Calculated properties

[GGA-PBEsol] NiCeO3 (R-3c, No. 167) (remark: not the ground state; doubtful; without LO-TO splitting): top zone-centre optical mode = 567 1/cm
[r²SCAN] rhombohedral NbKO3 (R3m, No. 160), biaxially strained by +1% in the (0001) plane: ε_s = 29.5; vs expt.: unstrained NbKO3 (Amm2): static permittivity 1000 (component relevant to r42)
[mBEEF] KLiPdCl6 (P312), -0.8% biaxial strain in the (11-20) plane: ΔE vs. the undeformed cell = 0.530 meV per atom, average in-plane stress (σ_xx + σ_yy)/2 (tensile > 0) = -0.261 GPa
[SOGGA] LaAgMgCa (F-43m, No. 216) (remark: without LO-TO splitting): top zone-centre optical mode = 215 1/cm
[r²SCAN] Ni2B (I4/mcm, No. 140), under uniaxial strain of +1.2% in the [001] direction: electronic DOS in a window of about ±0.2 eV centered on the Fermi energy = 0.568 states/eV per atom, ΔE vs. the undeformed cell = 1.101 meV per atom, uniaxial normal stress (compression negative) = 3.515 GPa
[PBEsol+D3(BJ)] CsLiMgS2 (C2/m) (remark: doubtful: it includes the strain energy of another functional's geometry): enthalpy of formation = -1.50 eV per atom
[vdW-DF3-opt2] Au3Ti (P4/mmm, No. 123): electronic DOS in a window of about ±0.2 eV centered on the Fermi energy = 0.726 states/eV per atom, average Fermi velocity = 4.769 10⁵ m/s
[HSE] CdPt2 (P-3m1, No. 164): electronic DOS in a window of about ±0.2 eV centered on the Fermi energy = 0.417 states/eV per atom, average Fermi velocity = 7.607 10⁵ m/s